Computed values

compound, case, method, remark, result
"Cl-terminated Si(100)-(2×1), one Cl per dimer atom", "etch step (*Si)GeCl3 + Cl(g) → *Si• + GeCl4(g) (Cl• breaking the last Ge-Si back bond, from the Ge side; once the site has reacted with 2 Cl2; Ge in place of the reacting Si atom), 1.18 nm² surface cell", transition-state theory on HSE06-D3(BJ)//r2SCAN+rVV10, this method missed its lab check on barriers; a lower path may exist; includes the strain of a crowded layer; semilocal DFT tends to lower or remove radicals' barriers; without the halogen atom's spin-orbit coupling, "log10 of the rate of crossing the barrier in s⁻¹ (from the gas at 1 Torr, per free site, 25 °C) -0.4; log10 of the rate of crossing the barrier in s⁻¹ (from the gas at 1 Torr, per free site, 250 °C) 1.6; log10 of the rate of crossing the barrier in s⁻¹ (from the gas at 1 Torr, per free site, 600 °C) 2.7"
α-cristobalite SiO2(101) with 4.9 single silanols per nm², "reaction O-HfCl3* + glycol → O-HfCl2(OCH2CH2OH)* + HCl (co-reactant's ligand exchange; following O-H* + HfCl4 → O-HfCl3* + HCl; the grafted Hf is bonded to one O and one OH of the surface), 1.63 nm² cell", transition-state theory on RPBE//r2SCAN+rVV10, r2SCAN+rVV10 missed its lab check on barriers; a lower path may exist; the products lie above the transition state, "log10 of the rate of crossing the barrier in s⁻¹ (from the gas at 1 Torr, per free site, 300 °C) -1.6; log10 of the rate of crossing the barrier in s⁻¹ (from the gas at 1 Torr, per free site, 400 °C) -1.5; log10 of the rate constant of crossing the barrier in s⁻¹ (from the adsorbed state, 100 °C) 5.1; log10 of the rate constant of crossing the barrier in s⁻¹ (from the adsorbed state, 200 °C) 6.6; log10 of the rate constant of crossing the barrier in s⁻¹ (from the adsorbed state, 300 °C) 7.6; log10 of the rate constant of crossing the barrier in s⁻¹ (from the adsorbed state, 400 °C) 8.3"
H-covered Si(001)-2×1, "reaction Si3H8(g) + H* → SiH3* + Si2H6(g) (exchange with a surface group; the molecule's Si atom gives one of its own H atoms to the leaving group, and takes the surface's) at a surface Ge atom next to Si, 2.36 nm² surface cell", transition-state theory on ωB97M-V//r2SCAN+rVV10, not checked against measurements, "log10 of the rate of crossing the barrier in s⁻¹ (from the gas at 1 Torr, per free site, 400 °C) -8.8; log10 of the rate of crossing the barrier in s⁻¹ (from the gas at 1 Torr, per free site, 600 °C) -6.5; log10 of the rate of crossing the barrier in s⁻¹ (from the gas at 1 Torr, per free site, 800 °C) -5.0; log10 of the rate of crossing the barrier in s⁻¹ (from the gas at 1 Torr, per free site, 1000 °C) -3.9; log10 of the rate constant of crossing the barrier in s⁻¹ (from the adsorbed state, 400 °C) -0.8; log10 of the rate constant of crossing the barrier in s⁻¹ (from the adsorbed state, 600 °C) 2.2"